Computed values

Cs7BaSiAs7S16 [P1] | r2SCAN+rVV10 | volume 29.9 Å³/atom
Zn4PSeSCl [I-4], (101) surface | r2SCAN meta-GGA | surface energy 0.55 J/m2
ScNiCu2 [Pmmn], (011)-oriented surface, spin-restricted | r2SCAN meta-GGA | work function 4.22 eV
VMoO5 [C2/m] | r2SCAN+U | bulk modulus 72 GPa
La2Mn3O9 [P-3c1] | r2SCAN meta-GGA | calculated band gap 1.21 eV
LiCa3AlAs2S2 [R3m] | a fit to the RPA's screening (on r2SCAN's bands) | inverse range of the screening 1.22 Å⁻¹
K17CuC18O18N18 [C2], (20-1)-oriented surface | r2SCAN meta-GGA | surface energy 0.31 J/m2
YCu4O8 [P-1] | r2SCAN meta-GGA (remark: the magnetic order is undecided) | net magnetic moment 0.08 μB/atom
NiIr3Si4 [P21/m] | r2SCAN meta-GGA | calculated band gap 0.00 eV
Lu2Mg3O6 [R3m] | HSE06 hybrid DFT | calculated band gap 3.93 eV
Sr2SnSiN4 [I-4] | r2SCAN meta-GGA | net magnetic moment 0.00 μB/atom
CaPtGa4 [Cmcm] | r2SCAN meta-GGA | volume 18.5 Å³/atom
TaGa2Al [I-4m2] | RPA on RPBE's orbitals, for r2SCAN's lowest face | surface energy by the RPA 1.67 J/m²
Mg7Be15In2Te24 [P1], carriers: both | HSE06 without spin-orbit coupling, over all directions | mean electron effective mass 1.18 m_e
pyrochlore Cd2Ta2O7 | r2SCAN+U | formation energy -2.60 eV/atom
LuBi3O6 [P1] | r2SCAN+U | volume 16.6 Å³/atom